monoclinic Ge2AsP (space group Cm) by DFT (LDA) (remark: doubtful: the gap is so narrow that the bands may be inverted) -> harmonic mean of the directional hole effective masses 0.275 mₑ
monoclinic Sn2GeSiO8 (space group C2) by DFT-PBE (remark: doubtful: it includes the strain energy of another functional's geometry) -> alloy formation enthalpy from the C2 parent compounds Ge3SiO8 and Sn3SiO8 74 meV/atom
orthorhombic Hg2ZnTeS2 (space group Imm2), (100) facet, 8.6 Å film by DFT-r2SCAN -> specific surface energy 0.2 J/m^2
hexagonal MgSnN2 (space group P-6m2) by DFT (LDA) (remark: doubtful: it includes the strain energy of another functional's geometry) -> enthalpy of formation -0.4 eV atom⁻¹
trigonal ScInAlN3 (space group P3m1) by DFT-PBEsol -> lowest zone-center optical phonon frequency (negative if imaginary) 131.9 1/cm, average high-frequency dielectric constant 8.224, mean long-wavelength refractive index 2.868, Δn (ne − no) -0.004
trigonal Ga3AlAs4 (space group P3m1), (11-20) facet, 6.0 Å film by DFT-PBEsol -> specific surface energy 0.7 J/m^2
Au2Al, (110) film, about 9 Å thick, with Zn for the outermost Al by DFT-PBE (remark: doubtful) -> density of states within about 0.2 eV of the Fermi energy 0.301 states/eV per atom
cubic SrMg (space group Pm-3m), (110) facet, 11.8 Å film by DFT-PBE -> density of states within about 0.2 eV of the Fermi energy 1.031 states/eV per atom
hexagonal WMoSb2 (space group P-6m2), (11-20) facet, 7.1 Å film by DFT-PBE -> E_vac − EF 4.3 eV
tetragonal Zn4Se2TeS (space group I-42m) by DFT-PBEsol -> volume per atom 23 Å3/atom
beta-Ge3N4 (space group P6_3/m), (0001) facet, 4.6 Å film by DFT (LDA) -> VBM depth below vacuum 6.2 eV
Sn4S5Te3 (space group Cm), neutral S vacancy (site 2 of 4), 24-atom cell by DFT-PBEsol -> average outward displacement of the defect's nearest neighbors 0.065 angstrom, maximum host-atom displacement Δr_max 0.525 angstrom
C40 CrSi2 (space group P6_222), (0001) facet, 4.2 Å film by DFT-PBEsol (remark: doubtful) -> specific surface energy 2.2 J/m^2
tetragonal BaRhAgAs2 (space group I-4m2), (100) facet, 6.7 Å film by DFT-PBE -> mean nearest-neighbour distance 2.660 angstrom, film thickness (nucleus to nucleus) 5.161 angstrom, minimum atomic pair distance r_min 2.425 angstrom
α-quartz GeO2 (space group P3221), (0001) surface, 5.8 Å film by DFT-PBE -> VBM depth below vacuum 8.2 eV
MgCdSSe (space group P3m1), (11-20) surface, 12.5 Å film by revPBE -> conduction band minimum below the vacuum level 3.8 eV
1T-SnSe2 (space group P-3m1), 2D form, 1 layer by DFT (LDA) -> VBM depth below vacuum 6.2 eV
tetragonal LiCuIn2Te4 (space group I-4) by DFT-HSE06 (remark: doubtful: it includes the strain energy of another functional's geometry) -> alloy formation enthalpy from the I-42d parent compounds CuInTe2 and LiInTe2 4.569 meV/atom
gamma-Mg2SiO4, neutral O-site vacancy (V_O), 28-atom cell, from the pure elements by DFT (LDA) (remark: doubtful: it includes the strain energy of another functional's geometry) -> formation energy 6.8 eV
rhombohedral Al3InSb3As (space group R3m) by MACE-MPA-0 (machine-learned potential) -> GH 23.71 GPa, Young's modulus E in the Hill approximation 61.61 GPa, highest phonon frequency at q = 0 for the cell used in the calculation 295.1 1/cm, alloy formation enthalpy from the P-43m parent compounds Al3InSb4 and Al3InAs4 19.44 meV/atom
orthorhombic Zr3HfO8 (space group Amm2), neutral Li interstitial defect (Li_i), 24-atom cell, from the pure elements by MACE-MPA-0 (machine-learned potential) -> formation energy 0.9 eV
YNbO4 (space group P21), (100) surface, 10.4 Å film by MACE-MPA-0 (machine-learned potential) -> specific surface energy 0.8 J/m^2
monoclinic AsPTe3 (space group C2/m) by DFT-r2SCAN -> harmonic mean of the directional hole effective masses 0.131 mₑ
InGaSe2 (space group P-3m1), sheet, 1 layer by MACE-MPA-0+D3(BJ) (machine-learned potential) -> cleaving energy 0.3 J/m^2